Computed values

Calculations on Al₂PAs (P2₁3) with GFN1-xTB (tight binding) yield a bulk modulus of 67 GPa.
Calculations on Bi₃Al₂In (P3m1) (on the lattice of InAl2Sb3) with PET-OMat-S (machine-learned potential) yield a bulk modulus of 56 GPa.
With PET-OMat-S (machine-learned potential), we obtain for orthorhombic PtSi (Pnma) a bulk modulus of 177 GPa.
Measurements on Ag (Fm-3m) find a bulk modulus of 103.6 GPa. With EAM (force field), we obtain for 2H-Ag a bulk modulus of 103 GPa.
With DFT-LDA, we obtain for Cd3ZnS3Se (P3m1) a bulk modulus of 67 GPa.
Calculations on L12 TiZn3 (Pm-3m) with GGA-PBEsol yield a bulk modulus of 115 GPa.
With PBE+D3(BJ), we obtain for CuLi₂Br₃ (P3̄m1) a bulk modulus of 39 GPa.
Calculations on AlSc₄Y₃N₈ (Pmmm) with GGA-PBEsol yield a bulk modulus of 192 GPa.